NiAsS3 (space group C2/m, #12) was studied in rev-vdW-DF2, where its average nearest-neighbor distance at the 4-coordinate As site equals 2.498 angstrom.
AsGaAl2N4 (space group Pm) was studied in PBEsol, where its average nearest-neighbor distance at the 4-coordinate As site equals 2.143 angstrom.
Within PBEsol, GaAl5As6 (space group Pm) is found to have an average nearest-neighbor distance at the 4-coordinate As site of 2.459 angstrom.
Within PBEsol, InGa5Al2As8 (space group Cm, #8) is found to have an average nearest-neighbor distance at the 4-coordinate As site of 2.478 angstrom.
AsGa2AlN4 (space group Pm) was studied in PBEsol, where its average nearest-neighbor distance at the 4-coordinate As site equals 2.153 angstrom.
Within PBEsol, InAl2As3 (space group Cm, #8) is found to have an average nearest-neighbor distance at the 4-coordinate As site of 2.518 angstrom.
InGa2AlAs4 (space group Cm, #8) was studied in PBEsol, where its average nearest-neighbor distance at the 4-coordinate As site equals 2.502 angstrom.